Simulation summary

At the HSE06 level, the complex formed by gallium-site silicon and a gallium vacancy (SiGa–VGa) in ZB AsGa (charge -1, spin 1/2, about C1 symmetry, nucleus: As with 3 Ga at 2.42 to 2.46 Å, 3.6 Å from the atom with the most spin) shows a quadrupole coupling eQVzz/h of ⁷⁵As of -42.7 MHz, a field-gradient asymmetry η of 0.41, a net spin on the atom (in its Voronoi cell) of 0.094 electrons, a net s spin on the atom (in its PAW sphere) of 0.009 electrons and a net p spin on the atom (in its PAW sphere) of 0.047 electrons.